Computed values

r2SCAN run on ZnTcO3 (Pca21) finished: atomic volume = 10.5 Å³/atom